DFT results

crystal & symmetry & case & functional & remark & result \\
\hline
fluorinated (-111) facet of m-HfO2 carrying 18.3 F per square nanometre & - & reaction Hf* + 4 F* + 2 Htfac(g) → Hf vacancy + HfF2(tfac)2(g) + 2 HF(g) (tfac = trifluoroacetylacetonate) at a top Hf atom (originally bonded to 6 F; already out on the surface, 6.3 Å from its lattice site), with surface reconstruction, 1.31 nm² surface cell & HSE06-D3(BJ)//r²SCAN+rVV10 & r2SCAN+rVV10 missed its lab check on which materials etch; the surface has many rebuilt forms, and lower ones may exist; the surface is metastable, as it has a lower form & energy change of the overall reaction per etched atom 1.98 eV \\
reaction Mo((CH3)3CNH2)((CH3)3CN)(NH)* → Mo((CH3)3CN)(NH)* + (CH3)3CNH2* on Mo/N-terminated β-Mo2N(001) & - & - & rev-vdW-DF2 & this method puts whole depositions too far uphill; the program warned about an electronic state & energy of reaction with all species adsorbed separately -0.55 eV \\
TiB2 & P6/mmm & AlB2 prototype, fully relaxed shear in the (10-10)[-12-10] slip system & r2SCAN & - & true shear stress at a shear strain of 21% 55.7 GPa; true shear stress at a shear strain of 24.5% 61.4 GPa; true shear stress at a shear strain of 28% 64.6 GPa; true shear stress at a shear strain of 29.8% 64.4 GPa; true shear stress at a shear strain of 30.6% 63.5 GPa; true shear stress at a shear strain of 31.5% 60.9 GPa \\
single Cl atom on CoAl(110) (Al/Co termination) with 13.2 preadsorbed Al per nm² & - & supercell area of 0.91 nm² & RPBE//rev-vdW-DF2 & the same calculation in rev-vdW-DF2 missed its lab check on clean surfaces; the surface itself rearranges & E_ad (negative = bound) -3.59 eV; weakening of adsorption relative to the clean surface (positive if weaker) -0.35 eV \\
monoclinic Ga2O3 & - & Ca_Ga-Si_Ga complex, charge +1, spin 1/2, on the Ga site with 4 O at a mean 1.84 Å and the Ga site with 6 O at a mean 2.00 Å, about C1 symmetry, nucleus: Ga with 4 O at 1.83 to 1.87 Å, 4.28 Å from the atom with the most spin & PBEsol on HSE06 geometries & the isotropic part lacks core polarization & ⁶⁹Ga isotropic hyperfine coupling -7.72 MHz; axial hyperfine coupling constant b of ⁶⁹Ga (with A∥ = a + 2b) 1.22 MHz \\
HCOOH* → HCOO* + H* on Ir(111) with 2.5 Me-amd per nm² & - & 1.61 nm² cell, Me-amd: N,N'-dimethylacetamidinate & harmonic transition-state theory on r²SCAN+rVV10//rev-vdW-DF2 & the same calculation in rev-vdW-DF2 missed its lab check on clean surfaces' barriers; the barrier may be too high, as the path starts above the reactants' lowest state; any barrier to entering the layer is left out & log10(reaction probability per collision from the gas) at 300 °C, site blocking by the layer ignored 0.0 \\
cubic ZnSe & - & point defect Fe_i, RTA at 300 K, q = +1, S = 3/2, n_def = 1×10²⁰ cm⁻³, without phonon–carrier scattering & PBEsol (partly with r²SCAN force constants) + T-matrix and Boltzmann transport & the same calculation in r2SCAN missed its lab check on dopants that give free carriers; the defect's scattering is probably a little low; leaves out scattering by the defect's spin or reorientation & frequency up to which the spectral thermal conductivity integrates to 50% of κ_lat 1.1 THz; mean free path below which phonons carry 50% of the heat 120 nm \\
dissociation of adsorbed SiH3CH3 into adsorbed SiH2CH3 and H on PF3-precovered Co/Si-terminated CoSi(100) (4.3 PF3/nm²) & - & supercell area of 1.17 nm² & rev-vdW-DF2 & - & d(Si–H) at the transition state for the bond being cleaved 2.32 angstrom; imaginary frequency of the transition state (magnitude, rigid slab) 367 1/cm; net Bader charge on the adsorbate in the activated complex 0.08 e; ZPE correction to the forward barrier -0.07 eV \\